Computed values

gaseous Mo(CO)2(CNMe), name: dicarbonyl(methyl isocyanide)molybdenum / r2SCAN-D4//ωB97X-D3(BJ) / vertical IP 7.10 eV
gaseous As(NH2)3, name: triaminoarsine / CCSD(T)//ωB97X-D3(BJ) (remark: not checked against measurements) / vertical IP 8.94 eV / adiabatic ionization energy (AIE) 8.17 eV
gaseous NF2, name: nitrogen difluoride / PBE0-D3(BJ)//ωB97X-D3(BJ) (remark: not checked against measurements) / vertical IP 12.24 eV / adiabatic ionization energy (AIE) 11.70 eV / electron affinity (vertical) 0.28 eV / EA (adiabatic) 0.82 eV / E(neutral) − E(anion) at the anion's equilibrium geometry 1.42 eV
gaseous Mo(C4H6)(CO)2, name: (butadiene)dicarbonylmolybdenum / ωB97M-V//ωB97X-D3(BJ) (remark: not checked against measurements) / vertical IP 7.24 eV / electron affinity (vertical) 1.06 eV / EA (adiabatic) 1.33 eV / E(neutral) − E(anion) at the anion's equilibrium geometry 1.74 eV
gaseous Ir(NH2)2, name: diamidoiridium / CCSD(T)//ωB97X-D3(BJ) (remark: not checked against measurements) / vertical IP 8.07 eV / electron affinity (vertical) 1.19 eV
gaseous BMe2(SMe), name: (methanethiolato)dimethylborane / CCSD(T)//ωB97X-D3(BJ) (remark: not checked against measurements) / vertical IP 9.50 eV / adiabatic ionization energy (AIE) 9.06 eV
gaseous HfF(NMe2), name: (dimethylamido)fluorohafnium / ωB97M-V//ωB97X-D3(BJ) (remark: not checked against measurements) / vertical IP 6.82 eV / adiabatic ionization energy (AIE) 6.59 eV / electron affinity (vertical) 0.16 eV / EA (adiabatic) 0.31 eV / E(neutral) − E(anion) at the anion's equilibrium geometry 0.42 eV
gaseous Ir(O2CH)3, name: tris(formato)iridium / r2SCAN-D4//ωB97X-D3(BJ) (remark: not checked against measurements) / vertical IP 8.48 eV / adiabatic ionization energy (AIE) 8.39 eV / EA (adiabatic) 1.72 eV / E(neutral) − E(anion) at the anion's equilibrium geometry 3.13 eV
gaseous V(OMe), name: methoxovanadium / B2GP-PLYP-D3(BJ)//ωB97X-D3(BJ) (remark: not checked against measurements) / vertical IP 6.61 eV / adiabatic ionization energy (AIE) 6.34 eV / electron affinity (vertical) 0.62 eV / EA (adiabatic) 0.67 eV / E(neutral) − E(anion) at the anion's equilibrium geometry 0.71 eV
gaseous SnMe3(vinyl), name: trimethyl(vinyl)tin / ωB97M-V//ωB97X-D3(BJ) (remark: not checked against measurements) / vertical IP 9.44 eV / adiabatic ionization energy (AIE) 8.57 eV
gaseous MgMe2, name: dimethylmagnesium / PBE0-D3(BJ)//ωB97X-D3(BJ) (remark: not checked against measurements) / vertical IP 8.45 eV / adiabatic ionization energy (AIE) 8.06 eV
gaseous SiH3(SMe), name: (methanethiolato)silane / r2SCAN-D4//ωB97X-D3(BJ) (remark: not checked against measurements) / vertical IP 9.04 eV / adiabatic ionization energy (AIE) 8.79 eV
gaseous ScCl2(NEtMe), name: dichloro(ethylmethylamido)scandium / PBE0-D3(BJ)//ωB97X-D3(BJ) (remark: not checked against measurements) / vertical IP 8.63 eV / adiabatic ionization potential with rearrangement of the cation 7.81 eV / electron affinity (vertical) 0.89 eV / EA (adiabatic) 1.13 eV / E(neutral) − E(anion) at the anion's equilibrium geometry 1.35 eV
gaseous Ti(OiPr)3, name: triisopropoxotitanium / ωB97M-V//ωB97X-D3(BJ) (remark: not checked against measurements) / vertical IP 6.81 eV / adiabatic ionization energy (AIE) 6.45 eV / EA (adiabatic) 0.16 eV / E(neutral) − E(anion) at the anion's equilibrium geometry 0.27 eV
gaseous MnO2, name: manganese dioxide / r2SCAN-D4//ωB97X-D3(BJ) (remark: the double hybrid and the other functionals disagree) / vertical IP 10.13 eV
gaseous Rh(O)H, name: hydridooxorhodium / r2SCAN-D4//ωB97X-D3(BJ) (remark: not checked against measurements) / vertical IP 9.17 eV / adiabatic ionization energy (AIE) 9.03 eV / electron affinity (vertical) 1.64 eV
gaseous InMe2(OAc), name: (acetato)dimethylindium / B2GP-PLYP-D3(BJ)//ωB97X-D3(BJ) (remark: not checked against measurements) / vertical IP 9.59 eV / adiabatic ionization energy (AIE) 8.57 eV / AEA with rearrangement upon electron attachment 0.22 eV / vertical detachment energy of the rearranged negative ion 1.73 eV
gaseous SnMe2I, name: iododimethyltin / B2GP-PLYP-D3(BJ)//ωB97X-D3(BJ) (remark: not checked against measurements) / vertical IP 7.55 eV / adiabatic ionization energy (AIE) 6.76 eV / EA (adiabatic) 2.44 eV
gaseous NiCl2(AsH3), name: (arsine)dichloronickel / CCSD(T)//ωB97X-D3(BJ) (remark: not checked against measurements) / vertical IP 9.71 eV / electron affinity (vertical) 2.47 eV / EA (adiabatic) 2.64 eV / E(neutral) − E(anion) at the anion's equilibrium geometry 2.91 eV
gaseous SiMe3(O2CH), name: (formato)trimethylsilane / B2GP-PLYP-D3(BJ)//ωB97X-D3(BJ) (remark: not checked against measurements) / vertical IP 10.71 eV / adiabatic ionization energy (AIE) 9.37 eV
gaseous SiCl3(OSiMe3), name: trichloro(trimethylsiloxy)silane / r2SCAN-D4//ωB97X-D3(BJ) (remark: not checked against measurements) / vertical IP 9.86 eV / adiabatic ionization energy (AIE) 9.33 eV / EA (adiabatic) 0.52 eV / E(neutral) − E(anion) at the anion's equilibrium geometry 2.70 eV
gaseous ZnCl(NEt2), name: chloro(diethylamido)zinc / B2GP-PLYP-D3(BJ)//ωB97X-D3(BJ) (remark: not checked against measurements) / vertical IP 7.91 eV / adiabatic ionization energy (AIE) 7.71 eV / EA (adiabatic) 0.39 eV / E(neutral) − E(anion) at the anion's equilibrium geometry 1.71 eV
gaseous NbCl4(SMe), name: tetrachloro(methanethiolato)niobium / ωB97M-V//ωB97X-D3(BJ) (remark: not checked against measurements) / vertical IP 9.71 eV / adiabatic ionization energy (AIE) 8.79 eV / electron affinity (vertical) 2.84 eV / EA (adiabatic) 3.25 eV / E(neutral) − E(anion) at the anion's equilibrium geometry 3.45 eV
gaseous CFCl, name: chlorofluoromethylene / ωB97M-V//ωB97X-D3(BJ) / vertical IP 10.95 eV / adiabatic ionization energy (AIE) 10.12 eV / EA (adiabatic) 0.99 eV
gaseous BH(OH), name: hydrido(hydroxo)boron / PBE0-D3(BJ)//ωB97X-D3(BJ) (remark: not checked against measurements) / vertical IP 8.54 eV / adiabatic ionization energy (AIE) 7.09 eV / EA (adiabatic) -0.06 eV / E(neutral) − E(anion) at the anion's equilibrium geometry 0.22 eV
gaseous SiOCl(OH), name: chloro(hydroxo)oxosilicon / ωB97M-V//ωB97X-D3(BJ) (remark: not checked against measurements) / vertical IP 11.11 eV / adiabatic ionization energy (AIE) 10.49 eV / electron affinity (vertical) 0.06 eV / EA (adiabatic) 1.15 eV / E(neutral) − E(anion) at the anion's equilibrium geometry 2.54 eV
gaseous Co(EtCp), name: (ethylcyclopentadienyl)cobalt / ωB97M-V//ωB97X-D3(BJ) / vertical IP 6.53 eV / adiabatic ionization energy (AIE) 6.50 eV
gaseous FeCpCl, name: chloro(cyclopentadienyl)iron / B2GP-PLYP-D3(BJ)//ωB97X-D3(BJ) (remark: not checked against measurements) / vertical IP 8.44 eV / electron affinity (vertical) 1.27 eV / EA (adiabatic) 1.29 eV / E(neutral) − E(anion) at the anion's equilibrium geometry 1.30 eV
gaseous AsEt2, name: diethylarsenic / CCSD(T)//ωB97X-D3(BJ) (remark: not checked against measurements) / vertical IP 7.78 eV / electron affinity (vertical) 0.70 eV / EA (adiabatic) 0.88 eV / E(neutral) − E(anion) at the anion's equilibrium geometry 0.89 eV
gaseous ZnFBr, name: bromofluorozinc / CCSD(T)//ωB97X-D3(BJ) / vertical IP 11.29 eV
gaseous TeCl2, name: tellurium dichloride / PBE0-D3(BJ)//ωB97X-D3(BJ) (remark: not checked against measurements) / vertical IP 8.78 eV / adiabatic ionization energy (AIE) 8.72 eV / electron affinity (vertical) 0.95 eV / E(neutral) − E(anion) at the anion's equilibrium geometry 3.62 eV
gaseous ScCl3(OH2), name: aquatrichloroscandium / PBE0-D3(BJ)//ωB97X-D3(BJ) (remark: not checked against measurements) / vertical IP 10.60 eV / adiabatic ionization energy (AIE) 10.00 eV / electron affinity (vertical) 0.64 eV / EA (adiabatic) 1.03 eV / E(neutral) − E(anion) at the anion's equilibrium geometry 1.79 eV